Calculated properties

compound; symmetry; functional; remark; result
HoHSe; P-6m2; r²SCAN; signs depend on the cell's orientation; electro-optic tensor element r22 1.34 pm/V
TlSrVO4; P212121, orthorhombic; r²SCAN; signs depend on the cell's orientation; "electro-optic tensor element r41 -0.36 pm/V; electro-optic tensor element r52 -0.21 pm/V; electro-optic tensor element r63 0.04 pm/V"
BaBi2F12; P1, triclinic; r2SCAN and r2SCAN+rVV10; signs depend on the cell's orientation; "electro-optic tensor element r33 -4.36 pm/V; electro-optic tensor element r13 -3.73 pm/V; electro-optic tensor element r23 -3.09 pm/V; electro-optic tensor element r12 2.57 pm/V; electro-optic tensor element r11 2.39 pm/V; electro-optic tensor element r51 -1.81 pm/V"
MgZnO2; P3m1, trigonal; r²SCAN; signs depend on the cell's orientation; "electro-optic tensor element r33 -4.16 pm/V; electro-optic tensor element r51 1.38 pm/V; electro-optic tensor element r13 1.18 pm/V; electro-optic tensor element r22 -0.34 pm/V"
Bi(TeO3)F; Pca21, orthorhombic; r²SCAN; signs depend on the cell's orientation; "electro-optic tensor element r13 -12.2 pm/V; electro-optic tensor element r23 5.94 pm/V; electro-optic tensor element r33 5.40 pm/V; electro-optic tensor element r51 -3.19 pm/V; electro-optic tensor element r42 -1.50 pm/V"
SrAgInF6; P42nm, tetragonal; r²SCAN; signs depend on the cell's orientation; "electro-optic tensor element r13 0.41 pm/V; electro-optic tensor element r33 -0.23 pm/V; electro-optic tensor element r51 -0.05 pm/V"
Se2S; P1, triclinic; r2SCAN and r2SCAN+rVV10; signs depend on the cell's orientation; "electro-optic tensor element r42 -0.46 pm/V; electro-optic tensor element r23 -0.36 pm/V; electro-optic tensor element r13 -0.30 pm/V; electro-optic tensor element r63 0.30 pm/V; electro-optic tensor element r62 -0.28 pm/V; electro-optic tensor element r21 0.27 pm/V"
ZrS2; P63mc; r2SCAN and r2SCAN+rVV10; signs depend on the cell's orientation; "electro-optic tensor element r33 1.56 pm/V; electro-optic tensor element r51 -1.16 pm/V; electro-optic tensor element r13 -0.01 pm/V"
MgZn3S4; Pm; r²SCAN; signs depend on the cell's orientation; "electro-optic tensor element r11 1.23 pm/V; electro-optic tensor element r33 -0.83 pm/V; electro-optic tensor element r42 0.76 pm/V; electro-optic tensor element r21 -0.72 pm/V; electro-optic tensor element r23 0.68 pm/V; electro-optic tensor element r62 -0.66 pm/V"
Sr(OH)2·H2O; Pmc21, orthorhombic; r2SCAN and r2SCAN+rVV10; signs depend on the cell's orientation; "electro-optic tensor element r42 -0.59 pm/V; electro-optic tensor element r51 -0.42 pm/V; electro-optic tensor element r13 -0.22 pm/V; electro-optic tensor element r23 -0.14 pm/V; electro-optic tensor element r33 0.11 pm/V"
Y2CuAuO4; P-6m2, hexagonal; r²SCAN; signs depend on the cell's orientation; electro-optic tensor element r22 -0.21 pm/V
chalcopyrite LiInTe2; -; r2SCAN and r2SCAN+rVV10; signs depend on the cell's orientation; "electro-optic tensor element r63 -6.01 pm/V; electro-optic tensor element r41 -4.76 pm/V"